DFT results

Formula	Space group	Case	Theory	Surface formation energy [J m-2]
CdZnPF	P-6m2	(11-20) surface, 4.0 Å film	GGA-PBEsol	0.5